Calculated properties

[PET-OMat-S (machine-learned potential)] CaCo4Sn6 (I-42m) (remark: without LO-TO splitting): ω_max(Γ) = 256 1/cm
[r2SCAN] ZnIrCrTi (F-43m, no. 216): c44 = 134.1 GPa, max. atomic spin moment ms = 3.227 μ_B, polycrystalline Poisson's ratio ν (Hill average) = 0.280, speed of sound (longitudinal, polycrystalline) = 5.449 km s⁻¹, transverse acoustic velocity vT in polycrystalline form = 3.010 km s⁻¹, Debye temperature (elastic) = 413.0 K
[r2SCAN+rVV10] Ti2PdNi2 (P4/mbm) (remark: doubtful: it includes the strain energy of another functional's geometry): formation energy = -0.51 eV per atom
[SCAN+rVV10] InPtV6 (Pm-3, no. 200), Au substituting for Pt, 1 of 4 replaced (remark: doubtful: it includes the strain energy of another functional's geometry): substitution energy = 1.64 eV